* Ti (titanium) (P6/mmm, hexagonal): r²SCAN lattice constant a 4.568 angstrom, c-axis lattice parameter 2.824 angstrom [observed: a = 4.625, c = 2.813 Å (ω)]
* CaMgGa2 (P4/mmm), Al substituting for Mg, 1 in 8: r²SCAN lattice constant a 3.462 angstrom, c-axis lattice parameter 6.976 angstrom, average nearest-neighbor distance at the 8-coordinate dopant site 2.757 angstrom, relative change in volume per atom -0.520 %